DFT results

Formula & System & Theory & Remark & Bader charge of Kr [e] & Largest displacement of an atom of the glass [Å] & Strain energy of the glass [eV] \\
\hline
GeSe2 in the amorphous state & one Kr atom, at the transition state in the bottleneck of one simulation cell, centered 2.23 Å from the nearest atom of the unperturbed glass, shortest contact Kr···Se 3.14 Å & r2SCAN+rVV10 & a learned potential made the glass & -0.03 & 1.36 & 0.86 \\
LaAlO3 in the amorphous state & one Kr atom, at one cell's bottleneck, in a ring of 5 Al and 5 O atoms, centred 1.62 Å from the nearest atom of the undisturbed glass, closest contact Kr to O 2.56 Å, at the transition state & r2SCAN+rVV10 & a learned potential made the glass; bonds of the glass change; a lower path may be missing & -0.08 & 1.21 & 1.56 \\